Relaxed structures from a DFT study of SiHCl2 adsorbed on Ni-terminated δ-Ni2Si(100) (axes b < a < c) precovered with 5.7 Cl per nm²

They can include metastable forms and reference structures, such as a clean host or a free molecule. Learned potentials proposed many of the starting structures, and made any amorphous part.

A slab (Cl8HNi48Si25), relaxed in rev-vdW-DF2 with the first 32 atoms held:
82
Lattice="10.2355 0 0 -0.551 10.2207 0 0 0 22.5" pbc="T T F"
Ni 0.311 1.679 6
Ni 7.85 4.234 6
Ni 5.154 6.789 6
Ni 2.457 9.344 6
Ni 4.737 0.949 6.646
Ni 2.041 3.504 6.646
Ni 9.58 6.059 6.646
Ni 6.883 8.614 6.646
Si 9.008 0.055 6.872
Si 6.311 2.61 6.872
Si 3.615 5.165 6.872
Si 0.918 7.72 6.872
Si 2.542 1.332 7.232
Si -0.155 3.887 7.232
Si 7.384 6.443 7.232
Si 4.687 8.998 7.232
Ni 8.507 2.226 7.459
Ni 5.81 4.782 7.459
Ni 3.114 7.337 7.459
Ni 0.417 9.892 7.459
Ni 6.777 0.401 8.104
Ni 4.081 2.956 8.104
Ni 1.384 5.511 8.104
Ni 8.923 8.067 8.104
Ni 0.762 2.154 8.508
Ni 8.3 4.709 8.508
Ni 5.604 7.264 8.508
Ni 2.907 9.819 8.508
Ni 9.268 0.329 9.154
Ni 6.571 2.884 9.154
Ni 3.874 5.439 9.154
Ni 1.178 7.994 9.154
Si 4.989 1.206 9.301
Si 2.287 3.769 9.314
Si 9.831 6.319 9.313
Si 7.127 8.88 9.301
Si 8.754 2.487 9.763
Si 6.042 5.039 9.777
Si 3.364 7.601 9.754
Si 0.662 10.137 9.777
Ni 2.786 1.588 9.903
Ni 7.627 6.7 9.903
Ni 4.925 9.249 9.936
Ni 0.086 4.141 9.957
Ni 7.198 0.845 10.534
Ni 1.815 5.966 10.546
Ni 4.514 3.394 10.562
Ni 9.337 8.523 10.561
Ni 0.384 1.712 11.007
Ni 7.88 4.308 11.007
Ni 5.184 6.798 11.099
Ni 2.465 9.375 11.099
Ni 4.695 0.929 11.54
Ni 6.865 8.571 11.54
Ni 2.038 3.471 11.566
Ni 9.547 6.055 11.566
Si 8.944 0.014 11.945
Si 6.274 2.544 11.945
Si 3.576 5.128 11.987
Si 0.883 7.68 11.988
Ni 8.489 2.207 12.192
Si 2.494 1.298 12.269
Si -0.103 3.943 12.35
Ni 5.785 4.731 12.345
Si 7.353 6.393 12.269
Si 4.647 8.955 12.302
Ni 0.368 9.864 12.345
Ni 3.092 7.314 12.351
Ni 6.776 0.399 12.888
Ni 1.427 5.557 12.944
Ni 4.051 2.979 13.006
Ni 8.947 8.039 13.007
Cl 9.293 3.056 14.191
Cl 2.828 1.704 14.448
Cl 5.821 3.613 14.356
Cl 7.741 6.747 14.449
Cl 9.484 9.84 14.356
H 1.385 5.51 14.538
Si 2.558 6.75 14.488
Cl 5.19 9.528 14.491
Cl 4.047 5.984 15.684
Cl 1.711 8.194 15.684

A slab (Cl8HNi48Si25), relaxed in rev-vdW-DF2 with the first 32 atoms held:
82
Lattice="10.2355 0 0 -0.551 10.2207 0 0 0 22.5" pbc="T T F"
Ni 0.311 1.679 6
Ni 7.85 4.234 6
Ni 5.154 6.789 6
Ni 2.457 9.344 6
Ni 4.737 0.949 6.646
Ni 2.041 3.504 6.646
Ni 9.58 6.059 6.646
Ni 6.883 8.614 6.646
Si 9.008 0.055 6.872
Si 6.311 2.61 6.872
Si 3.615 5.165 6.872
Si 0.918 7.72 6.872
Si 2.542 1.332 7.232
Si -0.155 3.887 7.232
Si 7.384 6.443 7.232
Si 4.687 8.998 7.232
Ni 8.507 2.226 7.459
Ni 5.81 4.782 7.459
Ni 3.114 7.337 7.459
Ni 0.417 9.892 7.459
Ni 6.777 0.401 8.104
Ni 4.081 2.956 8.104
Ni 1.384 5.511 8.104
Ni 8.923 8.067 8.104
Ni 0.762 2.154 8.508
Ni 8.3 4.709 8.508
Ni 5.604 7.264 8.508
Ni 2.907 9.819 8.508
Ni 9.268 0.329 9.154
Ni 6.571 2.884 9.154
Ni 3.874 5.439 9.154
Ni 1.178 7.994 9.154
Si 4.981 1.217 9.289
Si 2.289 3.764 9.318
Si 9.832 6.317 9.312
Si 7.133 8.874 9.296
Si 8.751 2.482 9.772
Si 6.041 5.038 9.767
Si 3.377 7.598 9.764
Si 0.651 10.131 9.779
Ni 2.776 1.584 9.907
Ni 0.078 4.13 9.947
Ni 7.641 6.701 9.906
Ni 4.934 9.268 9.9
Ni 7.191 0.871 10.537
Ni 1.815 5.923 10.514
Ni 4.495 3.422 10.574
Ni 9.339 8.507 10.619
Ni 0.371 1.697 11.027
Ni 7.851 4.292 11.015
Ni 5.272 6.826 11.059
Ni 2.49 9.428 11.083
Ni 4.703 0.963 11.525
Ni 6.916 8.591 11.531
Ni 2.026 3.447 11.575
Ni 9.535 6.029 11.569
Si 0.993 7.706 11.817
Si 8.962 0.05 11.905
Si 6.267 2.569 11.957
Si 3.547 5.114 11.998
Ni 3.17 7.315 12.165
Si 4.691 8.993 12.247
Si 2.502 1.286 12.284
Ni 8.474 2.218 12.25
Si -0.14 3.905 12.33
Si 7.358 6.38 12.25
Ni 5.757 4.742 12.382
Ni 0.345 9.85 12.383
Ni 6.795 0.414 12.886
Ni 1.381 5.549 12.886
Ni 4.129 2.957 13.054
Ni 9.768 7.554 13.491
Cl 9.274 3.062 14.235
H 1.79 5.072 14.317
Cl 7.681 6.86 14.356
Cl 5.201 9.486 14.446
Cl 2.899 1.656 14.451
Cl 5.326 4.231 14.547
Cl -0.243 9.505 14.547
Si 1.002 6.502 14.844
Cl 2.61 7.604 15.52
Cl 0.066 5.749 16.514

A slab (Cl8HNi48Si25), relaxed in rev-vdW-DF2 with the first 32 atoms held:
82
Lattice="10.2355 0 0 -0.551 10.2207 0 0 0 22.5" pbc="T T F"
Ni 0.311 1.679 6
Ni 7.85 4.234 6
Ni 5.154 6.789 6
Ni 2.457 9.344 6
Ni 4.737 0.949 6.646
Ni 2.041 3.504 6.646
Ni 9.58 6.059 6.646
Ni 6.883 8.614 6.646
Si 9.008 0.055 6.872
Si 6.311 2.61 6.872
Si 3.615 5.165 6.872
Si 0.918 7.72 6.872
Si 2.542 1.332 7.232
Si -0.155 3.887 7.232
Si 7.384 6.443 7.232
Si 4.687 8.998 7.232
Ni 8.507 2.226 7.459
Ni 5.81 4.782 7.459
Ni 3.114 7.337 7.459
Ni 0.417 9.892 7.459
Ni 6.777 0.401 8.104
Ni 4.081 2.956 8.104
Ni 1.384 5.511 8.104
Ni 8.923 8.067 8.104
Ni 0.762 2.154 8.508
Ni 8.3 4.709 8.508
Ni 5.604 7.264 8.508
Ni 2.907 9.819 8.508
Ni 9.268 0.329 9.154
Ni 6.571 2.884 9.154
Ni 3.874 5.439 9.154
Ni 1.178 7.994 9.154
Si 4.988 1.215 9.291
Si 2.291 3.771 9.297
Si 9.83 6.323 9.294
Si 7.132 8.871 9.276
Si 8.759 2.502 9.722
Si 6.056 5.016 9.786
Si 3.361 7.6 9.769
Si 0.66 10.149 9.768
Ni 2.784 1.59 9.902
Ni 0.091 4.153 9.911
Ni 7.62 6.678 9.893
Ni 4.941 9.267 9.903
Ni 9.333 8.473 10.531
Ni 7.214 0.904 10.573
Ni 4.524 3.381 10.576
Ni 1.793 5.99 10.566
Ni 0.31 1.756 11.058
Ni 7.875 4.194 11.13
Ni 5.165 6.787 11.065
Ni 2.51 9.371 11.073
Ni 4.732 0.935 11.534
Ni 2.014 3.489 11.54
Ni 9.548 6.055 11.542
Ni 6.846 8.549 11.504
Si 8.949 0.001 11.806
Si 3.569 5.116 11.896
Si 0.862 7.694 11.978
Si 6.288 2.536 12.057
Si 2.515 1.305 12.249
Si 7.325 6.365 12.227
Si 4.639 8.94 12.233
Ni 0.367 9.88 12.179
Si -0.188 3.89 12.265
Ni 5.753 4.723 12.399
Ni 3.082 7.292 12.382
Ni 8.52 2.158 12.534
Ni 6.824 0.356 12.969
Ni 4.071 2.964 13.035
Ni 1.422 5.552 13.017
Ni 8.916 8.133 12.978
H 9.205 2.256 13.994
Cl 2.825 1.633 14.438
Cl 7.778 6.801 14.383
Cl 5.043 9.384 14.427
Si 8.309 1 14.494
Cl 5.239 4.238 14.549
Cl 0.207 4.38 14.48
Cl 2.585 6.863 14.531
Cl 9.332 9.837 14.968
Cl 7.637 1.625 16.327

A slab (Cl8HNi48Si25), relaxed in rev-vdW-DF2 with the first 32 atoms held:
82
Lattice="10.2355 0 0 -0.551 10.2207 0 0 0 22.5" pbc="T T F"
Ni 0.311 1.679 6
Ni 7.85 4.234 6
Ni 5.154 6.789 6
Ni 2.457 9.344 6
Ni 4.737 0.949 6.646
Ni 2.041 3.504 6.646
Ni 9.58 6.059 6.646
Ni 6.883 8.614 6.646
Si 9.008 0.055 6.872
Si 6.311 2.61 6.872
Si 3.615 5.165 6.872
Si 0.918 7.72 6.872
Si 2.542 1.332 7.232
Si -0.155 3.887 7.232
Si 7.384 6.443 7.232
Si 4.687 8.998 7.232
Ni 8.507 2.226 7.459
Ni 5.81 4.782 7.459
Ni 3.114 7.337 7.459
Ni 0.417 9.892 7.459
Ni 6.777 0.401 8.104
Ni 4.081 2.956 8.104
Ni 1.384 5.511 8.104
Ni 8.923 8.067 8.104
Ni 0.762 2.154 8.508
Ni 8.3 4.709 8.508
Ni 5.604 7.264 8.508
Ni 2.907 9.819 8.508
Ni 9.268 0.329 9.154
Ni 6.571 2.884 9.154
Ni 3.874 5.439 9.154
Ni 1.178 7.994 9.154
Si 4.989 1.212 9.296
Si 2.292 3.766 9.298
Si 9.821 6.315 9.285
Si 7.126 8.877 9.296
Si 3.369 7.6 9.746
Si 8.757 2.477 9.778
Si 6.049 5.044 9.772
Si 0.663 10.163 9.761
Ni 2.791 1.6 9.913
Ni 0.094 4.138 9.899
Ni 7.619 6.699 9.907
Ni 4.93 9.255 9.924
Ni 1.837 5.936 10.547
Ni 9.313 8.544 10.53
Ni 7.223 0.833 10.565
Ni 4.492 3.438 10.57
Ni 2.504 9.417 11.028
Ni 0.355 1.703 11.095
Ni 7.862 4.25 11.059
Ni 5.165 6.815 11.092
Ni 4.731 0.932 11.542
Ni 9.546 5.996 11.526
Ni 6.857 8.607 11.545
Ni 2.037 3.534 11.553
Si 0.871 7.681 11.698
Si 6.275 2.579 11.882
Si 8.991 0.001 11.979
Si 3.58 5.161 12.019
Si -0.204 3.815 12.234
Si 7.344 6.405 12.247
Si 2.523 1.332 12.263
Ni 3.049 7.353 12.324
Si 4.662 8.962 12.303
Ni 8.458 2.183 12.37
Ni 5.792 4.751 12.399
Ni 0.413 9.83 12.354
Ni 8.951 8.04 12.91
Ni 6.799 0.441 13.023
Ni 4.153 2.982 13.023
Ni 1.35 5.588 13.043
H 0.825 6.492 14.295
Si 2.098 7.473 14.306
Cl 2.994 1.681 14.441
Cl 0.421 3.951 14.377
Cl 7.819 6.896 14.438
Cl 8.015 1.681 14.528
Cl 5.293 4.295 14.545
Cl 5.104 9.373 14.477
Cl 0.683 9.147 14.646
Cl 2.909 7.208 16.176

A slab (Cl8HNi48Si25), relaxed in rev-vdW-DF2 with the first 32 atoms held:
82
Lattice="10.2355 0 0 -0.551 10.2207 0 0 0 22.5" pbc="T T F"
Ni 0.311 1.679 6
Ni 7.85 4.234 6
Ni 5.154 6.789 6
Ni 2.457 9.344 6
Ni 4.737 0.949 6.646
Ni 2.041 3.504 6.646
Ni 9.58 6.059 6.646
Ni 6.883 8.614 6.646
Si 9.008 0.055 6.872
Si 6.311 2.61 6.872
Si 3.615 5.165 6.872
Si 0.918 7.72 6.872
Si 2.542 1.332 7.232
Si -0.155 3.887 7.232
Si 7.384 6.443 7.232
Si 4.687 8.998 7.232
Ni 8.507 2.226 7.459
Ni 5.81 4.782 7.459
Ni 3.114 7.337 7.459
Ni 0.417 9.892 7.459
Ni 6.777 0.401 8.104
Ni 4.081 2.956 8.104
Ni 1.384 5.511 8.104
Ni 8.923 8.067 8.104
Ni 0.762 2.154 8.508
Ni 8.3 4.709 8.508
Ni 5.604 7.264 8.508
Ni 2.907 9.819 8.508
Ni 9.268 0.329 9.154
Ni 6.571 2.884 9.154
Ni 3.874 5.439 9.154
Ni 1.178 7.994 9.154
Si 4.99 1.214 9.291
Si 2.29 3.77 9.292
Si 9.827 6.323 9.295
Si 7.135 8.874 9.288
Si 8.754 2.494 9.73
Si 6.056 5.02 9.777
Si 3.362 7.6 9.771
Si 0.653 10.152 9.763
Ni 2.779 1.589 9.903
Ni 0.087 4.143 9.906
Ni 7.62 6.679 9.905
Ni 4.943 9.271 9.903
Ni 9.317 8.486 10.521
Ni 7.244 0.889 10.595
Ni 4.52 3.386 10.573
Ni 1.787 5.987 10.555
Ni 0.286 1.753 11.088
Ni 7.856 4.197 11.117
Ni 5.171 6.786 11.062
Ni 2.514 9.374 11.062
Ni 4.72 0.935 11.529
Ni 2.015 3.486 11.531
Ni 9.553 6.01 11.533
Ni 6.841 8.56 11.514
Si 3.571 5.117 11.88
Si 6.268 2.538 12.036
Si 0.853 7.681 11.965
Si 8.395 10.21 11.959
Ni 0.375 9.867 12.148
Si 7.33 6.361 12.241
Si 4.638 8.94 12.234
Si 2.508 1.301 12.252
Si -0.183 3.861 12.269
Ni 5.756 4.728 12.414
Ni 3.08 7.293 12.36
Ni 8.477 2.179 12.556
Ni 8.92 8.064 12.895
Ni 6.796 0.372 12.985
Ni 4.077 2.958 13.032
Ni 1.434 5.545 13.003
H 8.947 2.483 14.057
Cl 2.838 1.614 14.432
Cl 7.83 6.858 14.408
Cl 5.047 9.355 14.43
Cl 0.284 4.337 14.478
Cl 5.107 4.361 14.533
Cl 2.535 6.92 14.505
Si 8.1 1.202 14.602
Cl 9.042 10.21 15.403
Cl 7.128 1.988 16.228

A slab (Cl6Ni48Si24), relaxed in rev-vdW-DF2 with the first 32 atoms held:
78
Lattice="10.2355 0 0 -0.551 10.2207 0 0 0 22.5" pbc="T T F"
Ni 0.311 1.679 6
Ni 7.85 4.234 6
Ni 5.154 6.789 6
Ni 2.457 9.344 6
Ni 4.737 0.949 6.646
Ni 2.041 3.504 6.646
Ni 9.58 6.059 6.646
Ni 6.883 8.614 6.646
Si 9.008 0.055 6.872
Si 6.311 2.61 6.872
Si 3.615 5.165 6.872
Si 0.918 7.72 6.872
Si 2.542 1.332 7.232
Si -0.155 3.887 7.232
Si 7.384 6.443 7.232
Si 4.687 8.998 7.232
Ni 8.507 2.226 7.459
Ni 5.81 4.782 7.459
Ni 3.114 7.337 7.459
Ni 0.417 9.892 7.459
Ni 6.777 0.401 8.104
Ni 4.081 2.956 8.104
Ni 1.384 5.511 8.104
Ni 8.923 8.067 8.104
Ni 0.762 2.154 8.508
Ni 8.3 4.709 8.508
Ni 5.604 7.264 8.508
Ni 2.907 9.819 8.508
Ni 9.268 0.329 9.154
Ni 6.571 2.884 9.154
Ni 3.874 5.439 9.154
Ni 1.178 7.994 9.154
Si 4.987 1.216 9.299
Si 2.288 3.77 9.316
Si 9.832 6.321 9.316
Si 7.137 8.878 9.299
Si 8.747 2.48 9.775
Si 6.041 5.032 9.784
Si 3.361 7.598 9.764
Si 0.655 10.135 9.784
Ni 2.782 1.587 9.899
Ni 0.077 4.133 9.935
Ni 7.626 6.696 9.899
Ni 4.935 9.259 9.907
Ni 1.789 5.939 10.495
Ni 7.206 0.854 10.553
Ni 4.495 3.424 10.58
Ni 9.368 8.506 10.58
Ni 0.359 1.701 11.025
Ni 7.87 4.283 11.025
Ni 5.216 6.803 11.078
Ni 2.467 9.408 11.078
Ni 4.696 0.942 11.531
Ni 6.878 8.572 11.531
Ni 2.036 3.441 11.566
Ni 9.518 6.051 11.566
Si 8.947 0.005 11.966
Si 6.265 2.546 11.966
Si 3.555 5.115 12.054
Si 0.871 7.658 12.054
Ni 3.088 7.31 12.163
Si 4.65 8.958 12.241
Si 2.503 1.295 12.279
Ni 8.474 2.192 12.266
Si -0.135 3.908 12.317
Si 7.349 6.402 12.279
Ni 5.785 4.733 12.38
Ni 0.37 9.864 12.38
Ni 1.395 5.523 12.812
Ni 6.758 0.381 12.905
Ni 4.109 2.972 13.05
Ni 8.937 8.096 13.05
Cl 9.301 3.065 14.235
Cl 5.092 9.425 14.433
Cl 2.891 1.664 14.451
Cl 5.403 4.155 14.54
Cl 7.697 6.808 14.451
Cl -0.187 9.452 14.54
